DFT results

| formula | case | theory | remark | C 1s XPS binding energy referred to the vacuum level of the surface before adsorption and calibrated to a single measured peak [eV] |
|---|---|---|---|---|
| α-cristobalite SiO2(101) with 2.4 OSiMe3 and 2.4 OH per nm² | C atom (in a molecule with no bond to the surface; bonded to H and 2 C; one of 5 alike) of intact adsorbed aniline, coverage 0.61 per nm² | r2SCAN ΔSCF on r2SCAN+rVV10 geometries | its lab check passed, but had no case like this; one of several forms of this termination | 289.11 |